compound & case & method & remark & result \\
\hline
gas-phase reaction MoCl5(OiPr) → MoCl5 + OiPr & - & a collision-limit estimate on r2SCAN-D4//PBE0-D3(BJ) & not checked against measurements & upper bound on log10(k∞/s⁻¹) at 200 °C -4.6; upper bound on log10(k∞/s⁻¹) at 300 °C -0.3; upper bound on log10(k∞/s⁻¹) at 400 °C 2.7 \\
p(2×1)-O/Mo(110) (0.5 ML, threefold hollow) & C atom (in C2H5S; bonded to 3 H and C) of reacted EtSH (split into C2H5S (on Mo) and H (on Mo)), 0.89 nm⁻² coverage & r2SCAN ΔSCF on r2SCAN+rVV10 geometries & not checked against measurements; other products may be lower & initial-state part of the C 1s shift (relative to C bonded to 3 H and C in gaseous EtSH, after adding the adsorbate-free surface's work function) 0.87 eV \\
α-cristobalite SiO2(101) with 4.9 Si-H per nm² & (dimethylamino)trimethylsilane adsorbed, 1.63 nm² cell & transition-state theory on optB88-vdW//r2SCAN+rVV10 & not checked against measurements & base-10 logarithm of the rate constant for desorption of the intact molecule in s⁻¹ at 150 °C 11.3; base-10 logarithm of the rate constant for desorption of the intact molecule in s⁻¹ at 250 °C 12.4 \\
Cl⁻ formation from gaseous SnCl(NH2) by electron-induced ion-pair dissociation, leaving Sn(NH2)⁺ & - & PBE0-D3(BJ)//ωB97X-D3(BJ) & not checked against measurements & thermodynamic threshold (T = 0 K) 7.20 eV \\